We ran HSE06 + SOC on mobile electrons in Lu3BC3 (Cmcm) and found that its absolute Seebeck coefficient S(T = 900 K) at doping level N = 1e+18 cm⁻³ is 2 μV/K, its absolute Seebeck coefficient S(T = 900 K) at doping level N = 1e+19 cm⁻³ is 2 μV/K, its absolute Seebeck coefficient S(T = 900 K) at doping level N = 1e+20 cm⁻³ is -1 μV/K and its absolute Seebeck coefficient S(T = 900 K) at doping level N = 1e+21 cm⁻³ is -30 μV/K.
When mobile electrons in ZrCa6S8 (Fm-3m) is calculated with HSE06 + SOC, the absolute Seebeck coefficient S(T = 900 K) at doping level N = 1e+18 cm⁻³ is -708 μV/K, the absolute Seebeck coefficient S(T = 900 K) at doping level N = 1e+19 cm⁻³ is -509 μV/K, the absolute Seebeck coefficient S(T = 900 K) at doping level N = 1e+20 cm⁻³ is -313 μV/K and the absolute Seebeck coefficient S(T = 900 K) at doping level N = 1e+21 cm⁻³ is -132 μV/K.
When electrons in PrOBr (P4/nmm) is calculated with r²SCAN + SOC, the absolute Seebeck coefficient S(T = 900 K) at doping level N = 1e+18 cm⁻³ is -809 μV/K, the absolute Seebeck coefficient S(T = 900 K) at doping level N = 1e+19 cm⁻³ is -611 μV/K, the absolute Seebeck coefficient S(T = 900 K) at doping level N = 1e+20 cm⁻³ is -413 μV/K and the absolute Seebeck coefficient S(T = 900 K) at doping level N = 1e+21 cm⁻³ is -220 μV/K.
We ran HSE06 + SOC on holes in LaCuS2 (P21/c) and found that its absolute Seebeck coefficient S(T = 900 K) at doping level N = 1e+18 cm⁻³ is 630 μV/K, its absolute Seebeck coefficient S(T = 900 K) at doping level N = 1e+19 cm⁻³ is 433 μV/K, its absolute Seebeck coefficient S(T = 900 K) at doping level N = 1e+20 cm⁻³ is 247 μV/K and its absolute Seebeck coefficient S(T = 900 K) at doping level N = 1e+21 cm⁻³ is 112 μV/K.
When holes in BaAuAs (P63/mmc) is calculated with r²SCAN + SOC (remark: The undoped crystal's own electrons and holes change the coefficient by 10 μV/K or more up to 10²⁰ per cm³ at 300 K, up to 10²⁰ at 600 K and up to 10²⁰ at 900 K, and the second set's often at heavier doping and lower temperature too. Those values, of which some even have their sign reversed, hang on the overlap, and on giving electrons and holes the same relaxation time. r2SCAN can close a real gap), the absolute Seebeck coefficient S(T = 900 K) at doping level N = 1e+18 cm⁻³ is -24 μV/K, the absolute Seebeck coefficient S(T = 900 K) at doping level N = 1e+19 cm⁻³ is -22 μV/K, the absolute Seebeck coefficient S(T = 900 K) at doping level N = 1e+20 cm⁻³ is 5 μV/K and the absolute Seebeck coefficient S(T = 900 K) at doping level N = 1e+21 cm⁻³ is 59 μV/K.
We ran r²SCAN + SOC on hole-type charge carriers in Bi2Ge2S5 (P-3m1) (remark: The undoped crystal's own electrons and holes change the coefficient by 10 μV/K or more up to 10¹⁹ per cm³ at 600 K and up to 10²⁰ at 900 K, and the second set's often at heavier doping and lower temperature too. Those values hang on the gap, and on giving electrons and holes the same relaxation time. r2SCAN usually makes a gap too narrow. HSE06 gives these bands a gap of 0.62 eV) and found that its absolute Seebeck coefficient S(T = 900 K) at doping level N = 1e+18 cm⁻³ is 67 μV/K, its absolute Seebeck coefficient S(T = 900 K) at doping level N = 1e+19 cm⁻³ is 177 μV/K, its absolute Seebeck coefficient S(T = 900 K) at doping level N = 1e+20 cm⁻³ is 304 μV/K and its absolute Seebeck coefficient S(T = 900 K) at doping level N = 1e+21 cm⁻³ is 135 μV/K.
When hole-type charge carriers in Ga3CuAs2Se2 (P-4m2) is calculated with r²SCAN + SOC (remark: The undoped crystal's own electrons and holes change the coefficient by 10 μV/K or more up to 10¹⁹ per cm³ at 600 K and up to 10²⁰ at 900 K, and the second set's often at heavier doping and lower temperature too. Those values, of which some even have their sign reversed, hang on the gap, and on giving electrons and holes the same relaxation time. r2SCAN usually makes a gap too narrow. HSE06 gives these bands a gap of 0.91 eV), the absolute Seebeck coefficient S(T = 900 K) at doping level N = 1e+18 cm⁻³ is -134 μV/K, the absolute Seebeck coefficient S(T = 900 K) at doping level N = 1e+19 cm⁻³ is 50 μV/K, the absolute Seebeck coefficient S(T = 900 K) at doping level N = 1e+20 cm⁻³ is 302 μV/K and the absolute Seebeck coefficient S(T = 900 K) at doping level N = 1e+21 cm⁻³ is 146 μV/K.
When electrons in γ-GeSe (P63mc) is calculated with r²SCAN + SOC (remark: The undoped crystal's own electrons and holes change the coefficient by 10 μV/K or more up to 10¹⁹ per cm³ at 300 K, up to 10²⁰ at 600 K and up to 10²⁰ at 900 K, and the second set's often at heavier doping and lower temperature too. Those values hang on the gap, and on giving electrons and holes the same relaxation time. r2SCAN usually makes a gap too narrow. HSE06 gives these bands a gap of 0.21 eV), the absolute Seebeck coefficient S(T = 900 K) at doping level N = 1e+18 cm⁻³ is -88 μV/K, the absolute Seebeck coefficient S(T = 900 K) at doping level N = 1e+19 cm⁻³ is -103 μV/K, the absolute Seebeck coefficient S(T = 900 K) at doping level N = 1e+20 cm⁻³ is -186 μV/K and the absolute Seebeck coefficient S(T = 900 K) at doping level N = 1e+21 cm⁻³ is -118 μV/K.
When mobile electrons in zinc-blende BP (F-43m) is calculated with r²SCAN + SOC, the absolute Seebeck coefficient S(T = 900 K) at doping level N = 1e+18 cm⁻³ is -673 μV/K, the absolute Seebeck coefficient S(T = 900 K) at doping level N = 1e+19 cm⁻³ is -476 μV/K, the absolute Seebeck coefficient S(T = 900 K) at doping level N = 1e+20 cm⁻³ is -281 μV/K and the absolute Seebeck coefficient S(T = 900 K) at doping level N = 1e+21 cm⁻³ is -114 μV/K.
We ran r²SCAN + SOC on hole-type charge carriers in Bi7O5F11 (C2) (remark: The holes are so heavy that they may hop rather than move in bands, which the calculation assumes) and found that its absolute Seebeck coefficient S(T = 900 K) at doping level N = 1e+18 cm⁻³ is 813 μV/K, its absolute Seebeck coefficient S(T = 900 K) at doping level N = 1e+19 cm⁻³ is 615 μV/K, its absolute Seebeck coefficient S(T = 900 K) at doping level N = 1e+20 cm⁻³ is 416 μV/K and its absolute Seebeck coefficient S(T = 900 K) at doping level N = 1e+21 cm⁻³ is 216 μV/K.
When hole-type charge carriers in Zn2Ag2TeO6 (C2/m) is calculated with HSE06 + SOC, the absolute Seebeck coefficient S(T = 900 K) at doping level N = 1e+18 cm⁻³ is 735 μV/K, the absolute Seebeck coefficient S(T = 900 K) at doping level N = 1e+19 cm⁻³ is 536 μV/K, the absolute Seebeck coefficient S(T = 900 K) at doping level N = 1e+20 cm⁻³ is 339 μV/K and the absolute Seebeck coefficient S(T = 900 K) at doping level N = 1e+21 cm⁻³ is 148 μV/K.
When mobile electrons in MgBi2O4 (C2/m) is calculated with r²SCAN + SOC, the absolute Seebeck coefficient S(T = 900 K) at doping level N = 1e+18 cm⁻³ is -579 μV/K, the absolute Seebeck coefficient S(T = 900 K) at doping level N = 1e+19 cm⁻³ is -382 μV/K, the absolute Seebeck coefficient S(T = 900 K) at doping level N = 1e+20 cm⁻³ is -195 μV/K and the absolute Seebeck coefficient S(T = 900 K) at doping level N = 1e+21 cm⁻³ is -82 μV/K.
We ran r²SCAN + SOC on electrons in BaTi2O5 (C2/m) and found that its absolute Seebeck coefficient S(T = 900 K) at doping level N = 1e+18 cm⁻³ is -653 μV/K, its absolute Seebeck coefficient S(T = 900 K) at doping level N = 1e+19 cm⁻³ is -456 μV/K, its absolute Seebeck coefficient S(T = 900 K) at doping level N = 1e+20 cm⁻³ is -262 μV/K and its absolute Seebeck coefficient S(T = 900 K) at doping level N = 1e+21 cm⁻³ is -101 μV/K.
We ran HSE06 + SOC on hole-type charge carriers in CaCl2·2H2O (Pbcn) and found that its absolute Seebeck coefficient S(T = 900 K) at doping level N = 1e+18 cm⁻³ is 831 μV/K, its absolute Seebeck coefficient S(T = 900 K) at doping level N = 1e+19 cm⁻³ is 633 μV/K, its absolute Seebeck coefficient S(T = 900 K) at doping level N = 1e+20 cm⁻³ is 434 μV/K and its absolute Seebeck coefficient S(T = 900 K) at doping level N = 1e+21 cm⁻³ is 232 μV/K.
We ran HSE06 + SOC on mobile electrons in In4ZnP4S (R3m) and found that its absolute Seebeck coefficient S(T = 900 K) at doping level N = 1e+18 cm⁻³ is -370 μV/K, its absolute Seebeck coefficient S(T = 900 K) at doping level N = 1e+19 cm⁻³ is -186 μV/K and its absolute Seebeck coefficient S(T = 900 K) at doping level N = 1e+20 cm⁻³ is -70 μV/K.
When mobile electrons in ordered Ga0.5Al0.5Te (P-6m2) is calculated with r²SCAN + SOC (remark: The undoped crystal's own electrons and holes change the coefficient by 10 μV/K or more up to 10¹⁸ per cm³ at 900 K, and the second set's often at heavier doping and lower temperature too. Those values hang on the gap, and on giving electrons and holes the same relaxation time. r2SCAN usually makes a gap too narrow. HSE06 gives these bands a gap of 1.10 eV), the absolute Seebeck coefficient S(T = 900 K) at doping level N = 1e+18 cm⁻³ is -362 μV/K, the absolute Seebeck coefficient S(T = 900 K) at doping level N = 1e+19 cm⁻³ is -422 μV/K, the absolute Seebeck coefficient S(T = 900 K) at doping level N = 1e+20 cm⁻³ is -232 μV/K and the absolute Seebeck coefficient S(T = 900 K) at doping level N = 1e+21 cm⁻³ is -92 μV/K.
We ran r²SCAN + SOC on mobile electrons in ZrSc3Ag3S8 (R-3m) (remark: The undoped crystal's own electrons and holes change the coefficient by 10 μV/K or more up to 10¹⁸ per cm³ at 900 K, and the second set's often at heavier doping and lower temperature too. Those values hang on the gap, and on giving electrons and holes the same relaxation time. r2SCAN usually makes a gap too narrow. HSE06 gives these bands a gap of 2.13 eV) and found that its absolute Seebeck coefficient S(T = 900 K) at doping level N = 1e+18 cm⁻³ is -780 μV/K, its absolute Seebeck coefficient S(T = 900 K) at doping level N = 1e+19 cm⁻³ is -592 μV/K, its absolute Seebeck coefficient S(T = 900 K) at doping level N = 1e+20 cm⁻³ is -395 μV/K and its absolute Seebeck coefficient S(T = 900 K) at doping level N = 1e+21 cm⁻³ is -204 μV/K.
We ran HSE06 + SOC on hole-type charge carriers in In4MgCaS8 (R3m) and found that its absolute Seebeck coefficient S(T = 900 K) at doping level N = 1e+18 cm⁻³ is 827 μV/K, its absolute Seebeck coefficient S(T = 900 K) at doping level N = 1e+19 cm⁻³ is 630 μV/K, its absolute Seebeck coefficient S(T = 900 K) at doping level N = 1e+20 cm⁻³ is 433 μV/K and its absolute Seebeck coefficient S(T = 900 K) at doping level N = 1e+21 cm⁻³ is 243 μV/K.
When holes in beta-PbO2 (P42/mnm) is calculated with r²SCAN + SOC (remark: The undoped crystal's own electrons and holes change the coefficient by 10 μV/K or more up to 10²⁰ per cm³ at 300 K, up to 10²¹ at 600 K and up to 10²¹ at 900 K, and the second set's often at heavier doping and lower temperature too. Those values, of which some even have their sign reversed, hang on the overlap, and on giving electrons and holes the same relaxation time. r2SCAN can close a real gap), the absolute Seebeck coefficient S(T = 900 K) at doping level N = 1e+18 cm⁻³ is -19 μV/K, the absolute Seebeck coefficient S(T = 900 K) at doping level N = 1e+19 cm⁻³ is -18 μV/K, the absolute Seebeck coefficient S(T = 900 K) at doping level N = 1e+20 cm⁻³ is -3 μV/K and the absolute Seebeck coefficient S(T = 900 K) at doping level N = 1e+21 cm⁻³ is 107 μV/K.
When holes in UN2 (Fm-3m) is calculated with HSE06 + SOC, the absolute Seebeck coefficient S(T = 900 K) at doping level N = 1e+18 cm⁻³ is 759 μV/K, the absolute Seebeck coefficient S(T = 900 K) at doping level N = 1e+19 cm⁻³ is 639 μV/K, the absolute Seebeck coefficient S(T = 900 K) at doping level N = 1e+20 cm⁻³ is 442 μV/K and the absolute Seebeck coefficient S(T = 900 K) at doping level N = 1e+21 cm⁻³ is 248 μV/K.
When mobile electrons in CuHoGe (P63/mmc) is calculated with HSE06 hybrid DFT, the absolute Seebeck coefficient S(T = 900 K) at doping level N = 1e+18 cm⁻³ is -30 μV/K, the absolute Seebeck coefficient S(T = 900 K) at doping level N = 1e+19 cm⁻³ is -31 μV/K, the absolute Seebeck coefficient S(T = 900 K) at doping level N = 1e+20 cm⁻³ is -31 μV/K and the absolute Seebeck coefficient S(T = 900 K) at doping level N = 1e+21 cm⁻³ is -35 μV/K.
When hole-type charge carriers in Bi5LaO9 (Cm) is calculated with r²SCAN + SOC (remark: The undoped crystal's own electrons and holes change the coefficient by 10 μV/K or more up to 10¹⁸ per cm³ at 900 K, and the second set's often at heavier doping and lower temperature too. Those values hang on the gap, and on giving electrons and holes the same relaxation time. r2SCAN usually makes a gap too narrow. HSE06 gives these bands a gap of 2.06 eV), the absolute Seebeck coefficient S(T = 900 K) at doping level N = 1e+18 cm⁻³ is 740 μV/K, the absolute Seebeck coefficient S(T = 900 K) at doping level N = 1e+19 cm⁻³ is 554 μV/K, the absolute Seebeck coefficient S(T = 900 K) at doping level N = 1e+20 cm⁻³ is 354 μV/K and the absolute Seebeck coefficient S(T = 900 K) at doping level N = 1e+21 cm⁻³ is 151 μV/K.
When hole-type charge carriers in alpha-B2O3 is calculated with r²SCAN + SOC (remark: The holes are so heavy that they may hop rather than move in bands, which the calculation assumes), the absolute Seebeck coefficient S(T = 900 K) at doping level N = 1e+18 cm⁻³ is 946 μV/K, the absolute Seebeck coefficient S(T = 900 K) at doping level N = 1e+19 cm⁻³ is 748 μV/K, the absolute Seebeck coefficient S(T = 900 K) at doping level N = 1e+20 cm⁻³ is 550 μV/K and the absolute Seebeck coefficient S(T = 900 K) at doping level N = 1e+21 cm⁻³ is 352 μV/K.
When hole-type charge carriers in Be3ZnRbF9 (P-6c2) is calculated with r²SCAN + SOC (remark: The holes are so heavy that they may hop rather than move in bands, which the calculation assumes), the absolute Seebeck coefficient S(T = 900 K) at doping level N = 1e+18 cm⁻³ is 853 μV/K, the absolute Seebeck coefficient S(T = 900 K) at doping level N = 1e+19 cm⁻³ is 654 μV/K, the absolute Seebeck coefficient S(T = 900 K) at doping level N = 1e+20 cm⁻³ is 456 μV/K and the absolute Seebeck coefficient S(T = 900 K) at doping level N = 1e+21 cm⁻³ is 254 μV/K.